DFT results

Within DFT-LDA, V2CrFe [C2] (remark: doubtful: it includes the strain energy of another functional's geometry) is found to have a mixing energy relative to VCr and VFe in the Imma structure of -71.20 meV per atom.